Simulation summary

We ran r²SCAN on the N-H pair (N$_\text{P}$–H$_\text{i}$) in 3C-GaP (charge -1, C2v symmetry, local vibrational mode: the highest of 6, an asymmetric Ga-H-Ga stretch) (remark: the cell may be too small) and found that its fractional contribution of the defect's hydrogen atom to the kinetic energy of the mode is 0.99 and its angle of the mode eigenvector to a ⟨110⟩ axis at the defect's hydrogen atom is 1 degrees.
When the vacancy-H pair (Va$_\text{Zr}$–H$_\text{i}$) in zircon (ZrSiO$_{4}$) (charge -1, C1 symmetry, local vibrational mode: the 2nd highest of 3, mainly a stretch of Si-O, in a phonon gap) is calculated with r²SCAN, the fractional contribution of the defect's oxygen atom to the kinetic energy of the mode is 0.58, the mode KE fraction on one Si (1.71 Å from defect O) is 0.27, the fraction of the mode's kinetic energy on one O atom 1.49 Å from the defect O atom is 0.07 and the vibration angle of the defect's O atom with respect to the c-axis is 57 degrees.